Simulation summary

- YNi4Sb2 (P42/mnm), neutral Sb vacancy, 28-atom cell, from the pure elements: DFT-HSE06 (remark: doubtful: it includes the strain energy of another functional's geometry) formation enthalpy 2.5 eV